1. hexagonal Hf<sub>2</sub>TaC<sub>2</sub>N (P6<sub>3</sub>/mmc, no. 194), (10-14) surface: DFT-r2SCAN electron work function 3.76 eV